Crystal	Space group	Functional	Remark	Result
CsKCa2Bi2	P4mm	DFT (PBEsol)	-	modulus of rigidity (Hill average) 8.03 GPa; polycrystalline Young's modulus (Hill) 20.86 GPa; single-crystal elastic constant C11 34.93 GPa; single-crystal elastic constant C12 5.23 GPa; single-crystal elastic constant C13 12.21 GPa; single-crystal elastic constant C33 26.53 GPa
RbK4F5	C2/m	SevenNet-l3i5 (machine-learned potential)	-	modulus of rigidity (Hill average) 15.59 GPa; polycrystalline Young's modulus (Hill) 39.47 GPa; Poisson's ratio (Voigt–Reuss–Hill average) 0.266; speed of sound (longitudinal, polycrystalline) 4.241 km s⁻¹; speed of sound (shear waves, polycrystal) 2.396 km s⁻¹; Debye temperature from elastic wave velocities 289.5 K
KAgCl3	C2/c	BEEF-vdW	doubtful: it relaxed to a cell whose proportions differ from the given one's by over 8%	modulus of rigidity (Hill average) 4.96 GPa; polycrystalline Young's modulus (Hill) 13.32 GPa; Poisson's ratio (Voigt–Reuss–Hill average) 0.343; speed of sound (longitudinal, polycrystalline) 2.781 km s⁻¹; speed of sound (shear waves, polycrystal) 1.360 km s⁻¹; Debye temperature from elastic wave velocities 144.2 K
Cu4Zn2Si2S6TeSe	Pm	SevenNet-0 (machine-learned potential)	-	modulus of rigidity (Hill average) 21.39 GPa; polycrystalline Young's modulus (Hill) 57.82 GPa; highest Γ-point phonon frequency of the simulation cell 435.6 cm-1; ΔE_mix vs. Cc Cu2ZnSiS3Te and Cc Cu2ZnSiS3Se 1.171 meV/atom; Poisson's ratio (Voigt–Reuss–Hill average) 0.352; speed of sound (longitudinal, polycrystalline) 4.604 km s⁻¹
Ga3AlP2Sb2	P3m1	PET-OMAD-S (machine-learned potential)	-	modulus of rigidity (Hill average) 29.93 GPa; polycrystalline Young's modulus (Hill) 77.08 GPa; single-crystal elastic constant C11 99.07 GPa; single-crystal elastic constant C12 44.15 GPa; single-crystal elastic constant C13 31.41 GPa; single-crystal elastic constant C33 133.4 GPa
HgSb2Se2Cl2	C2/m	r2SCAN meta-GGA	-	modulus of rigidity (Hill average) 6.48 GPa; polycrystalline Young's modulus (Hill) 17.01 GPa; Poisson's ratio (Voigt–Reuss–Hill average) 0.312; speed of sound (longitudinal, polycrystalline) 2.091 km s⁻¹; speed of sound (shear waves, polycrystal) 1.092 km s⁻¹; Debye temperature from elastic wave velocities 117.9 K
Zr3SnN	Cmcm	PET-OMAD-S (machine-learned potential)	-	modulus of rigidity (Hill average) 64.26 GPa; polycrystalline Young's modulus (Hill) 165.8 GPa; Poisson's ratio (Voigt–Reuss–Hill average) 0.290; speed of sound (longitudinal, polycrystalline) 5.368 km s⁻¹; speed of sound (shear waves, polycrystal) 2.917 km s⁻¹; Debye temperature from elastic wave velocities 370.6 K
Rb3NbSe2Te2	Fmm2	HISS	-	modulus of rigidity (Hill average) 4.95 GPa; polycrystalline Young's modulus (Hill) 13.15 GPa; Poisson's ratio (Voigt–Reuss–Hill average) 0.329; speed of sound (longitudinal, polycrystalline) 2.230 km s⁻¹; speed of sound (shear waves, polycrystal) 1.127 km s⁻¹; Debye temperature from elastic wave velocities 109.4 K
SnSi2Ge3	C2221	PET-OMat-S (machine-learned potential)	-	modulus of rigidity (Hill average) 41.59 GPa; polycrystalline Young's modulus (Hill) 101.5 GPa; Poisson's ratio (Voigt–Reuss–Hill average) 0.221; Vickers hardness predicted by an empirical model 6.280 GPa; speed of sound (longitudinal, polycrystalline) 5.087 km s⁻¹; speed of sound (shear waves, polycrystal) 3.046 km s⁻¹
BaTiV2O8	C2/m	MACE-MPA-0 (machine-learned potential)	-	modulus of rigidity (Hill average) 27.23 GPa; polycrystalline Young's modulus (Hill) 68.74 GPa; Poisson's ratio (Voigt–Reuss–Hill average) 0.262; speed of sound (longitudinal, polycrystalline) 4.892 km s⁻¹; speed of sound (shear waves, polycrystal) 2.777 km s⁻¹; Debye temperature from elastic wave velocities 362.8 K
Z-phase TaCrN	P4/nmm	MACE-MPA-0 (machine-learned potential)	-	modulus of rigidity (Hill average) 122.6 GPa; polycrystalline Young's modulus (Hill) 319.1 GPa; single-crystal elastic constant C11 502.0 GPa; single-crystal elastic constant C12 231.5 GPa; single-crystal elastic constant C13 168.1 GPa; single-crystal elastic constant C33 340.2 GPa
HgPbO3	R-3	DFT (PBEsol)	-	modulus of rigidity (Hill average) 19.99 GPa; polycrystalline Young's modulus (Hill) 56.39 GPa; single-crystal elastic constant C11 201.2 GPa; single-crystal elastic constant C12 120.3 GPa; single-crystal elastic constant C13 74.32 GPa; single-crystal elastic constant C33 99.51 GPa
Ga4NPAs2	I-42m	PET-MAD-S 1.6 (machine-learned potential)	-	modulus of rigidity (Hill average) 52.99 GPa; polycrystalline Young's modulus (Hill) 132.1 GPa; single-crystal elastic constant C11 135.9 GPa; single-crystal elastic constant C12 62.28 GPa; single-crystal elastic constant C13 62.64 GPa; single-crystal elastic constant C33 134.4 GPa
Sc2Al3Si2	C2/m	SevenNet-0 (machine-learned potential)	-	modulus of rigidity (Hill average) 28.43 GPa; polycrystalline Young's modulus (Hill) 76.92 GPa; highest Γ-point phonon frequency of the simulation cell 390.6 cm-1; Poisson's ratio (Voigt–Reuss–Hill average) 0.353; speed of sound (longitudinal, polycrystalline) 6.345 km s⁻¹; speed of sound (shear waves, polycrystal) 3.026 km s⁻¹
Na2SnI4	Cmmm	DFT (PBEsol)	-	modulus of rigidity (Hill average) 6.66 GPa; polycrystalline Young's modulus (Hill) 16.70 GPa; Poisson's ratio (Voigt–Reuss–Hill average) 0.253; speed of sound (longitudinal, polycrystalline) 2.169 km s⁻¹; speed of sound (shear waves, polycrystal) 1.247 km s⁻¹; Debye temperature from elastic wave velocities 123.5 K
BaSrLa2CoTe2O12	R3	HSE06 hybrid DFT	-	modulus of rigidity (Hill average) 53.05 GPa; polycrystalline Young's modulus (Hill) 136.8 GPa; largest atomic spin magnetic moment 2.707 Bohr magnetons; ΔE_mix vs. R-3 Ba2La2CoTe2O12 and R-3 Sr2La2CoTe2O12 2.536 meV/atom; Poisson's ratio (Voigt–Reuss–Hill average) 0.289; speed of sound (longitudinal, polycrystalline) 5.228 km s⁻¹
In12C2P3N	P1	PET-MAD-S 1.6 (machine-learned potential)	-	modulus of rigidity (Hill average) 20.34 GPa; polycrystalline Young's modulus (Hill) 54.57 GPa; highest Γ-point phonon frequency of the simulation cell 436.0 cm-1; ΔE_mix vs. C2/m In6CN2 and C2/m In6CP2 14.10 meV/atom; Poisson's ratio (Voigt–Reuss–Hill average) 0.341; speed of sound (longitudinal, polycrystalline) 3.550 km s⁻¹
LiAgCu16	C2/m	PET-MAD-S 1.6 (machine-learned potential)	-	modulus of rigidity (Hill average) 44.92 GPa; polycrystalline Young's modulus (Hill) 120.0 GPa; highest Γ-point phonon frequency of the simulation cell 410.4 cm-1; ΔE_mix vs. I4/mmm LiCu8 and I4/mmm AgCu8 1.595 meV/atom; Poisson's ratio (Voigt–Reuss–Hill average) 0.335; speed of sound (longitudinal, polycrystalline) 4.538 km s⁻¹
Sn4PbGe3Se2Te6	Pm	PET-MAD-S 1.6 (machine-learned potential)	-	modulus of rigidity (Hill average) 17.83 GPa; polycrystalline Young's modulus (Hill) 44.32 GPa; highest Γ-point phonon frequency of the simulation cell 168.4 cm-1; ΔE_mix vs. R3m Sn2Ge2SeTe3 and R3m Sn2Pb2SeTe3 3.435 meV/atom; Poisson's ratio (Voigt–Reuss–Hill average) 0.243; speed of sound (longitudinal, polycrystalline) 2.905 km s⁻¹
CeHg3	P63/mmc	MACE-MPA-0 (machine-learned potential)	-	modulus of rigidity (Hill average) 15.61 GPa; polycrystalline Young's modulus (Hill) 41.83 GPa; single-crystal elastic constant C11 62.48 GPa; single-crystal elastic constant C12 32.06 GPa; single-crystal elastic constant C13 31.23 GPa; single-crystal elastic constant C33 81.05 GPa
YNi3AlTl	Imma	PET-OMat-S (machine-learned potential)	-	modulus of rigidity (Hill average) 52.56 GPa; polycrystalline Young's modulus (Hill) 136.5 GPa; highest Γ-point phonon frequency of the simulation cell 381.1 cm-1; ΔE_mix vs. Cmmm YNi3Al2 and Cmmm YNi3Tl2 3.891 meV/atom; Poisson's ratio (Voigt–Reuss–Hill average) 0.299; speed of sound (longitudinal, polycrystalline) 4.681 km s⁻¹
Zr4Pd4Cu4Ga2AlIn	I-42m	SevenNet-l3i5 (machine-learned potential)	-	modulus of rigidity (Hill average) 20.56 GPa; polycrystalline Young's modulus (Hill) 58.47 GPa; highest Γ-point phonon frequency of the simulation cell 272.2 cm-1; ΔE_mix vs. P-4m2 Zr2Pd2Cu2GaAl and P-4m2 Zr2Pd2Cu2GaIn -12.09 meV/atom; Poisson's ratio (Voigt–Reuss–Hill average) 0.422; speed of sound (longitudinal, polycrystalline) 4.268 km s⁻¹
BaIrAl4	Pmma	PET-OMat-S (machine-learned potential)	-	modulus of rigidity (Hill average) 45.39 GPa; polycrystalline Young's modulus (Hill) 109.7 GPa; highest Γ-point phonon frequency of the simulation cell 463.3 cm-1; Poisson's ratio (Voigt–Reuss–Hill average) 0.208; speed of sound (longitudinal, polycrystalline) 4.698 km s⁻¹; speed of sound (shear waves, polycrystal) 2.852 km s⁻¹
AuCu2Zn	Pmmm	PET-OMat-S (machine-learned potential)	-	modulus of rigidity (Hill average) 32.33 GPa; polycrystalline Young's modulus (Hill) 89.34 GPa; Poisson's ratio (Voigt–Reuss–Hill average) 0.382; speed of sound (longitudinal, polycrystalline) 3.823 km s⁻¹; speed of sound (shear waves, polycrystal) 1.672 km s⁻¹; Debye temperature from elastic wave velocities 233.3 K